* Bi₂ZnZrO₆ [No. 146], Zr antisite on the Zn site: r²SCAN with HSE06 band edges (remark: further charges may be stable) photoluminescence linewidth at 300 K for recombination of a valence-band hole with the defect in charge state 0 0.51 eV